{"compound": "indium(III) sulfide", "space_group": "R-3c", "system": "neutral S vacancy (V_S), S-rich", "method": "r²SCAN", "formation energy [eV]": 2.35}
{"compound": "LiNbO3-type magnesium titanate", "system": "Nb on the Ti site (Nb_Ti)", "method": "r2SCAN with HSE06 band edges", "ZPL for capture of a valence-band hole (initial charge state 0) [eV]": 4.35, "reorganisation energy λ for hole capture by a centre of charge 0 [eV]": 0.45, "mean phonon energy E_ph for capture of a hole by the 0 charge state [meV]": 83, "S (Huang–Rhys, lower bound) for h⁺ capture at q = 0": 5.5, "classical barrier ΔE_b for non-radiative hole capture in the 0 charge state [eV]": 8.35, "vertical emission energy for radiative hole capture by the 0 state [eV]": 3.89}
{"compound": "Sr2Bi2O7", "space_group": "Imma", "system": "Sn on Bi's site, site 4d at 0.25 0.25 0.75", "method": "r2SCAN with HSE06 band edges", "no. of unpaired e⁻ (charge +1)": 0.00, "no. of unpaired e⁻ (charge 0)": 1, "no. of unpaired e⁻ (charge -1)": 0.00}
{"compound": "Hg(NO3)I", "space_group": "Pnma", "system": "(001) surface, ending in I over 2 O, from the bulk band edges", "method": "r2SCAN+rVV10", "CBM depth below vacuum [eV]": 4.09}
{"compound": "Hg2ZnTe3", "space_group": "Cc", "system": "small electron polaron", "method": "r2SCAN+rVV10", "remark": "no self-trapped carrier was found", "trapping energy [eV]": 0.00}
{"compound": "(150) tin monosulfide surface", "space_group": "Cmc2_1", "system": "top layer Sn, then S and Sn, from the bulk band edges", "method": "r2SCAN+rVV10", "E_vac − E_VBM [eV]": 4.56, "observed": "SnS (Pnma): ionisation energy = 4.71 eV (single crystal, 300 K, XPS)"}
{"compound": "(131) FePt2 surface", "space_group": "Cmcm", "system": "top layer FePt2, then FePt2", "method": "r²SCAN", "surface energy σ [J/m2]": 1.76}
{"compound": "(010) Sc7V9O24 surface", "space_group": "P1", "system": "top layer O, then VO, from the bulk band edges", "method": "r2SCAN+U", "CBM depth below vacuum [eV]": 2.98}
{"compound": "(001) V2PdPt3 surface", "space_group": "Pmm2", "system": "top layer Pt, then V, Pt and Pd", "method": "r²SCAN", "work function φ [eV]": 5.08}
{"compound": "ScF3", "space_group": "Pm-3m", "system": "Zn on Sc's site", "method": "HSE06", "(0/-) acceptor level above the valence band [eV]": 1.31, "(0/-) acceptor level below the conduction band [eV]": 7.49}
{"compound": "(0001) strontium digallide surface", "space_group": "P6/mmm", "system": "top layer half a layer of Sr, then 2 Ga", "method": "r²SCAN", "work function φ [eV]": 1.70}
{"compound": "octalithium plumbate", "space_group": "R-3", "system": "Mg on the Li site (Mg_Li), site 6c at 0 0 0.35, in the growth that favours it most", "method": "r2SCAN with HSE06 band edges", "remark": "further charges may be stable", "defect formation energy at the valence band maximum (q = +1) [eV]": -1.87, "defect formation energy at the valence band maximum (q = -1) [eV]": 5.51, "defect formation energy at the valence band maximum (q = -2) [eV]": 9.49, "defect formation energy at the valence band maximum (q = -3) [eV]": 13.47}